DFT results

1. SnPd2Se3 [No. 164]: PET-OMat-S (machine-learned potential) elastic stiffness coefficient c44 31.68 GPa, Poisson's ratio (Voigt–Reuss–Hill average) 0.347, longitudinal wave velocity of the polycrystalline aggregate 3.281 km/s, isotropic aggregate VS 1.590 km/s, elastic-constant Debye temperature TD 190.0 K
2. Cu2Ni7 [No. 162]: EAM (force field) elastic stiffness coefficient c44 65.24 GPa, Poisson's ratio (Voigt–Reuss–Hill average) 0.314, longitudinal wave velocity of the polycrystalline aggregate 5.610 km/s, isotropic aggregate VS 2.924 km/s, elastic-constant Debye temperature TD 435.2 K
3. BiSr3S4 [No. 139]: MACE-MPA-0 (machine-learned potential) elastic stiffness coefficient c44 16.77 GPa, Poisson's ratio (Voigt–Reuss–Hill average) 0.290, longitudinal wave velocity of the polycrystalline aggregate 4.228 km/s, isotropic aggregate VS 2.298 km/s, elastic-constant Debye temperature TD 254.4 K
4. Ga5PdRh4 [No. 123]: PET-OMat-S (machine-learned potential) elastic stiffness coefficient c44 60.31 GPa, Poisson's ratio (Voigt–Reuss–Hill average) 0.357, longitudinal wave velocity of the polycrystalline aggregate 4.804 km/s, isotropic aggregate VS 2.265 km/s, elastic-constant Debye temperature TD 312.9 K